trigonal SnHf₂SSe₅ [P3m1, trigonal] was studied in r²SCAN+D3(BJ), where its calculated energy gap equals 0.74 eV.

Within PBEsol, orthorhombic PdNb₃Ta₂ [Cmmm, orthorhombic] is found to have a θD from elastic constants of 305.1 K.

VHfNbS6 [R3] was studied in optB88-vdW, where its density of states within about 0.2 eV of the Fermi energy equals 0.522 states/eV per atom, its spin polarization around the Fermi energy equals 53.04 % and its maximum site-projected spin moment equals 1.268 μB.

TiVCSi [P-3m1] was studied in r2SCAN, where its average volume per atom equals 12.0 Å^3/atom.

Within PET-OMat-S (machine-learned potential), trigonal W₂TiCr₂N₅ [P3m1, trigonal] (P3m1 site ordering, fraction of unlike pairs = 10%) is found to have an average volume per atom of 9.5 Å^3/atom.

Within r2SCAN, tetragonal ordered Ba₀.₅Sr₀.₅Cl₂ [P4/mmm, tetragonal] is found to have a shear modulus (VRH average) of 13.72 GPa, a VRH-averaged elastic modulus E of 36.39 GPa, an elastic stiffness c11 of 52.33 GPa, an elastic stiffness c12 of 31.17 GPa and an elastic stiffness c13 of 20.79 GPa.

Within r2SCAN, tetragonal AlIr₆Co [P4/mmm, tetragonal] is found to have a calculated energy gap of 0.00 eV.

langasite-type Sr₃Fe₃Si₂NbO₁₄ (uud spin arrangement) was studied in HSE06, where its magnetization M equals 0.22 μB per atom.

A15 trimolybdenum silicide [Pm3̄n, cubic] was studied in optB88-vdW (remark: doubtful), where its density of states within about 0.2 eV of the Fermi energy equals 0.508 states/eV per atom.

Within SevenNet-l3i5 (machine-learned potential), tetragonal Pb₅CoGd [P4/mmm, tetragonal] ((001) in-plane biaxial strain of -1%) is found to have an average volume per atom of 26.7 Å^3/atom.

orthorhombic SnCd₃Se₃Te [Amm2, orthorhombic] was studied in r²SCAN+rVV10, where its density of states within about 0.2 eV of the Fermi energy equals 0.138 states/eV per atom.

Within HSE06, trigonal PtLaSbO₆ [P3̄1m, trigonal] is found to have a calculated energy gap of 2.52 eV.

Within PBEsol, monoclinic gallium arsenide [P2/m, monoclinic] is found to have a calculated energy gap of 0.00 eV. In the lab, GaAs (F-43m) shows a band gap of 1.35 eV (direct).

Within N12, orthorhombic PbAu₂Ag [Cmc2₁, orthorhombic] ((100) in-plane biaxial strain of -2.25%) (remark: doubtful) is found to have a density of states within about 0.2 eV of the Fermi energy of 0.391 states/eV per atom.

Within LDA, trigonal MoTiW₂Te₈ [P3m1, trigonal] is found to have a density of states within about 0.4 eV of the Fermi energy of 0.293 states/eV per atom.

Within HSE06, trigonal ordered CsLaTe₀.₅Se₁.₅ [P3m1, trigonal] ((112̄0) in-plane biaxial strain of +2%) is found to have a calculated energy gap of 2.29 eV.

hexagonal gadolinium oxide [P3̄m1, trigonal] ((112̄0) in-plane biaxial strain of +0.8%) was studied in PBEsol, where its cell length a equals 3.721 angstrom, its unit-cell edge length c equals 5.881 angstrom, its density equals 8.607 g/cm^3, its average nearest-neighbor distance equals 2.299 angstrom, its shortest center-to-vertex distance in the Gd coordination polyhedron equals 2.230 angstrom and its maximum distance from Gd to its first-shell neighbors equals 2.614 angstrom. When unstrained Gd2O3 (Ia-3) is measured, the density is 7.41 g/cm³ (288 to 298 K).

orthorhombic ordered In₀.₂Ga₀.₈P₀.₄As₀.₆ [Imm2, orthorhombic] (-4.5% biaxial strain parallel to (001), zero out-of-plane strain) was studied in TASK, where its calculated energy gap equals 1.81 eV.

Within r2SCAN, triclinic Pd₄Ni₂Co₆Fe₃ [P1, triclinic] (remark: doubtful: it includes the strain energy of another functional's geometry) is found to have an E_f of 0.07 eV atom⁻¹.

Within GAM, YCu4Al2 [I4/mmm] (-3.6% biaxial strain in the (001) plane) is found to have a density of states within about 0.2 eV of the Fermi energy of 0.364 states/eV per atom, a strain energy of 37.20 meV atom⁻¹ and a half-trace of the in-plane stress tensor (compression negative) of -11.25 GPa.

Within SevenNet-0 (machine-learned potential), monoclinic In₃Pt₇ [C2/m, monoclinic] (+1.6% [010] uniaxial strain, lateral dimensions fixed) is found to have a strain energy of 2.878 meV atom⁻¹ and a uniaxial stress σ (positive in tension) of 3.330 GPa.

Within PBEsol, YTaN2O [Ima2] is found to have an effective mass of electrons of 0.44 m_0.

Within HISS, monoclinic Ni₈Pt₂Co [C2/m, monoclinic] is found to have a calculated energy gap of 0.00 eV.

Within HSE06, rhombohedral SnMnAgTlCl₆ [R3, rhombohedral] (same cell size and shape as TlAgMnSnBr₆) is found to have a magnetization M of 0.50 μB per atom.

Within PET-MAD-S 1.6 (machine-learned potential), cubic titanium hydride (-1% [110] uniaxial strain) is found to have a lowest zone-center optical phonon frequency (negative if imaginary) of 1144 cm^-1.

orthorhombic HfCdTlKS₄ [I222, orthorhombic] was studied in TASK, where its calculated direct gap Eg,dir equals 3.923 eV.

tetragonal ordered Mg₀.₅Cd₀.₅S [P4/mmm, tetragonal] was studied in AM05 (remark: doubtful: the gap is so narrow that the bands may be crossed or inverted), where its calculated energy gap equals 0.13 eV.

Within HSE06@PBE, rhombohedral ZrAl₂BaO₆ [R32, rhombohedral] (under 12 GPa) is found to have a calculated energy gap of 5.01 eV.

Within MACE-MPA-0 (machine-learned potential), monoclinic ZnNiY₂ [P2₁/m, monoclinic] is found to have an E_f of -0.38 eV atom⁻¹.

orthorhombic Ni₃CuCo₆Ru₆ [Fmm2, orthorhombic] was studied in r2SCAN, where its magnetization M equals 0.99 μB per atom.

Within PBEsol, tetragonal La₃Si₂C₂ [I4/mmm, tetragonal] is found to have a density of states within about 0.2 eV of the Fermi energy of 0.703 states/eV per atom, a shear modulus (VRH average) of 36.99 GPa, a VRH-averaged elastic modulus E of 95.93 GPa, an elastic stiffness c11 of 127.9 GPa, an elastic stiffness c12 of 80.18 GPa and an elastic stiffness c13 of 39.86 GPa.

Within HSE06, wurtz-kesterite FeAg₂SiS₄ (UUDD spin arrangement) is found to have a magnetization M of 0.00 μB per atom.